{"compound": "black elemental phosphorus", "system": "copper at an interstitial site (Cu_i)", "method": "r2SCAN+rVV10 with HSE06 band edges", "remark": "further charges may be stable", "(0/+1) thermodynamic transition level above the valence band edge [eV]": 0.38, "(0/+1) thermodynamic transition level below the conduction band edge [eV]": 0.02}
{"compound": "V2CoNi6", "space_group": "Fmmm", "method": "r2SCAN with spin–orbit coupling", "Co orbital moment for magnetization along the b axis [μ_B]": 0.048, "local orbital moment on Co for spin quantisation along the a axis [μ_B]": 0.046}
{"compound": "Sc5Co6Al", "space_group": "Cmmm", "method": "r²SCAN", "bandwidth of spin-wave excitations [meV]": 487, "highest magnon speed [km/s]": 110, "minimum spin-wave velocity [km/s]": 49}
{"compound": "SrNi2AsN", "space_group": "Cmcm", "method": "r2SCAN with spin–orbit coupling", "μ_orb of Ni (spins ∥ [1 0.17 0]) [μ_B]": 0.034}
{"compound": "ZrVS4", "space_group": "C2/m", "method": "r2SCAN with spin–orbit coupling", "magnetic anisotropy constant K [MJ/m³]": 0.24, "MAE [meV per magnetic atom]": 0.18}
{"compound": "VMnPd6", "space_group": "P4/mmm", "method": "r2SCAN with spin–orbit coupling", "orbital magnetic moment of vanadium with spins along c [μ_B]": 0.021, "orbital magnetic moment of manganese with spins along c [μ_B]": 0.015, "local orbital moment on V for spin quantisation along the a axis [μ_B]": 0.020, "local orbital moment on Mn for spin quantisation along the a axis [μ_B]": 0.015}
{"compound": "amorphous ZnSnO3", "system": "vacancy on the oxygen site (V_O), average over sites, Fermi level at the valence band maximum, referenced to the O2 molecule", "method": "r²SCAN", "remark": "the same calculation in HSE06 failed its lab check; a learned potential made the glass; only 1 of 6 sites gave a value", "formation energy in charge state -1 [eV]": 5.99}
{"compound": "BaAuSb", "space_group": "P6_3/mmc", "method": "r2SCAN+rVV10", "main component Vzz of the EFG tensor at Au [×10²¹ V/m²]": 42.8, "electric field gradient asymmetry η at the gold nucleus": 0.00}
{"compound": "Pb2VO2(SeO3)2Cl", "space_group": "P2_1", "system": "with r2SCAN cell and atomic positions", "method": "G0W0 from HSE06", "computed minimum vertical gap between the valence and conduction bands [eV]": 3.30}
{"compound": "Ag2HgGeTe3Se", "space_group": "Cm", "method": "r2SCAN+rVV10", "rms displacement of Se along c at 298 K [Å]": 0.134}
{"compound": "Cu3TeS3Cl", "space_group": "R3m", "method": "r²SCAN", "√⟨u²⟩ per Cartesian component for Cu at 298 K [Å]": 0.150, "√⟨u²⟩ per Cartesian component for Te at 298 K [Å]": 0.114, "√⟨u²⟩ per Cartesian component for S at 298 K [Å]": 0.110, "√⟨u²⟩ per Cartesian component for Cl at 298 K [Å]": 0.121}
{"compound": "La2Au6Zn", "space_group": "P-3m1", "method": "r²SCAN", "main component Vzz of the EFG tensor at Au [×10²¹ V/m²]": -9.70, "electric field gradient asymmetry η at the gold nucleus": 0.54}
{"compound": "Mg2NF", "space_group": "I41/amd", "system": "O on F's site, in the growth that favours it most", "method": "r2SCAN with HSE06 band edges", "remark": "further charges may be stable", "formation energy at the VBM for charge state 0 [eV]": 1.83, "formation energy at the VBM for charge state -1 [eV]": 2.86}
{"compound": "Ta4W3Ru", "space_group": "Pmmm", "method": "r²SCAN", "hyperbolic bandwidth [eV]": 0.00}
{"compound": "RuIrF6", "space_group": "P312", "method": "r²SCAN", "unsigned quadrupole coupling constant (QCC) of Ir [MHz]": 21.6, "highest Ir NQR frequency [MHz]": 10.8}
{"compound": "V6Au", "space_group": "R-3", "method": "r²SCAN", "main component Vzz of the EFG tensor at Au [×10²¹ V/m²]": 3.73, "electric field gradient asymmetry η at the gold nucleus": 0.00}